Calculated properties

1. Ba2ZrTaO6 (Fm-3m): GGA-PBEsol density of states N(E) averaged over approximately E_F ± 0.2 eV 0.195 states/eV per atom, G_H 93.01 GPa, E_Hill 237.6 GPa, c11 351.4 GPa, c12 90.59 GPa, c44 73.99 GPa
2. VWZn (P3m1), +2% biaxial strain in the (11-20) plane: BEEF-vdW density of states N(E) averaged over approximately E_F ± 0.2 eV 0.895 states/eV per atom, avg. Fermi velocity v_F 2.717 10⁵ m/s, E_strain 11.81 meV atom⁻¹, average of the two in-plane principal stresses (tension taken as positive) 6.029 GPa
3. Cr8Co (I4/mmm), -2.4% uniaxial strain along [100]: r²SCAN density of states N(E) averaged over approximately E_F ± 0.2 eV 0.795 states/eV per atom, spin polarization ratio near the Fermi energy 19.14 %, highest spin moment of any atom 1.699 Bohr magnetons
4. 2Ha-TaSe2, -2.4% uniaxial strain along [1-100]: rev-vdW-DF2 density of states N(E) averaged over approximately E_F ± 0.2 eV 0.799 states/eV per atom
5. CrTe2 (Pnnm): r²SCAN (remark: not the ground state) density of states N(E) averaged over approximately E_F ± 0.2 eV 0.482 states/eV per atom, highest spin moment of any atom 2.595 Bohr magnetons
6. Ba2Pd3O5 (Cmmm): LAK density of states N(E) averaged over approximately E_F ± 0.2 eV 0.541 states/eV per atom
7. Ta2Nb7 (C2/m), at 4 GPa: HSE density of states N(E) averaged over approximately E_F ± 0.2 eV 1.105 states/eV per atom
8. TiNbCo3Al3 (Pmm2): r²SCAN (remark: doubtful) density of states N(E) averaged over approximately E_F ± 0.2 eV 0.553 states/eV per atom, spin polarization ratio near the Fermi energy 0.23 %, highest spin moment of any atom 1.618 Bohr magnetons
9. BaMgCu2P2 (P-3m1): r²SCAN density of states N(E) averaged over approximately E_F ± 0.2 eV 0.076 states/eV per atom
10. ordered W1.5Mo1.5Ni (P4mm), +3% shear strain between [001] and [110]: DFT-LDA density of states N(E) averaged over approximately E_F ± 0.2 eV 0.820 states/eV per atom
11. CuAl8 (I4/mmm), +2% biaxial strain in the (001) plane: DFT-LDA density of states N(E) averaged over approximately E_F ± 0.2 eV 0.344 states/eV per atom
12. YFeC2 (Amm2): LDA+U density of states N(E) averaged over approximately E_F ± 0.2 eV 0.716 states/eV per atom, avg. Fermi velocity v_F 2.163 10⁵ m/s, spin polarization ratio near the Fermi energy -11.06 %, highest spin moment of any atom 0.351 Bohr magnetons